{"compound": "NbSe2F", "space_group": "P4/mmm", "method": "SevenNet-l3i5 (machine-learned potential)", "bulk modulus [GPa]": 75}
{"compound": "vacancy-ordered double perovskite Cs2SnCl6", "space_group": "Fm-3m", "method": "LDA", "bulk modulus [GPa]": 19}
{"compound": "In2GaN2As", "space_group": "Imm2", "method": "r²SCAN", "bulk modulus [GPa]": 112}
{"compound": "ordered ZnSe0.5Te0.5", "space_group": "P3m1", "method": "MACE-MPA-0 (machine-learned potential)", "bulk modulus [GPa]": 49}
{"compound": "PbMoO2S", "space_group": "P4/mmm", "method": "MACE-MPA-0 (machine-learned potential)", "bulk modulus [GPa]": 105}
{"compound": "In2GaN3", "space_group": "P3m1", "method": "PET-OMAD-S (machine-learned potential)", "bulk modulus [GPa]": 142}
{"compound": "In5N4As", "space_group": "Imm2", "method": "PET-MAD-S 1.6 (machine-learned potential)", "bulk modulus [GPa]": 111}
{"compound": "Mg2SbBr", "space_group": "R3m", "method": "SevenNet-0+D3(BJ) (machine-learned potential)", "remark": "doubtful: it relaxed to a cell whose proportions differ from the given one's by over 8%", "bulk modulus [GPa]": 29}